Calculated properties

- Mn₂Al₃Si₂ in Cm, no. 8: HSE06 (remark: doubtful: it includes the strain energy of another functional's geometry) heat of formation 0.19 eV atom⁻¹
- (010) Y₆Bi₅Te surface in C2/m, no. 12, d_slab = 6.6 Å: r2SCAN DOS within ~0.2 eV of E_F 0.494 states/eV per atom
- Rh₄Pd, (001) film, slab thickness ca. 14 Å, Miller indices {110} in the underlying cubic lattice, Pt substitution at the outermost Rh positions: optB88-vdW DOS within ~0.2 eV of E_F 1.714 states/eV per atom
- TaW₄S₈Se₂ in Cm, no. 8, sheet, 1 layer thick: r²SCAN+D3(BJ)-ATM heat of formation -0.91 eV atom⁻¹
- Ba₂CuH₆ in I4/mmm, no. 139: revTPSS DOS within ~0.4 eV of E_F 0.139 states/eV per atom
- AgSnCl₃ in R3̄, no. 148: r2SCAN theoretical VBM–CBM gap 3.02 eV
- CaPdO₃ in Cmcm, no. 63, neutral Vac_O (4-fold site), supercell size: 30 atoms, reference: pure elements: BEEF-vdW (remark: doubtful: it includes the strain energy of another functional's geometry) E_f 1.75 eV
- Sr6ZrO8 in Fm-3m, S substituting for O (6-fold site), 12.5% S: MS2 theoretical largest energy gap near the Fermi level 3.658 eV, theoretical HOMO-LUMO gap 3.658 eV
- (110) Sc₅Ir₄In surface in P4/mmm, no. 123, d_slab = 4.4 Å: r2SCAN average distance from each atom to its closest neighbor 2.674 Å, separation of the film's two opposite outermost atomic planes 2.424 Å, shortest interatomic distance 2.607 Å
- B2 YIn, neutral Cᵢ, cell size N_atoms = 32: LDA DOS within ~0.4 eV of E_F 0.583 states/eV per atom
- (110) CrAl surface in Imma, no. 74, d_slab = 8.6 Å: r2SCAN (remark: doubtful) magnetization M 0.35 μ_B/atom
- Y₂Pd₃AgAl₄ in P4̄m2, no. 115, neutral Vac_Al (site 2 of 3), cell size N_atoms = 30: MN15-L DOS within ~0.4 eV of E_F 0.589 states/eV per atom
- Ti₂IrAl₃ in P6₃/mmc, no. 194, neutral Ir_Ti, cell size N_atoms = 36: PBEsol+SOC DOS within ~0.4 eV of E_F 0.862 states/eV per atom, net magnetic moment of the simulation cell (spin only) 1.313 Bohr magnetons, largest atomic spin magnetic moment 0.136 Bohr magnetons, maximum magnitude of the site-projected orbital moment 0.006 Bohr magnetons
- D022 niobium trialuminide, Au_Nb, 1/9 substitution: r2SCAN cell length a 3.867 Å, lattice constant c 8.477 Å, average distance from the dopant site to its 12 nearest neighbors 2.842 Å, ΔV/V (per-atom volumes) 0.533 %
- AuSnAs in P3m1: r²SCAN+D3(BJ)-ATM DOS within ~0.4 eV of E_F 0.450 states/eV per atom
- Mg₂CdZnSe₄ in Cm, no. 8: HSE06 mean atomic volume 26.1 A^3/atom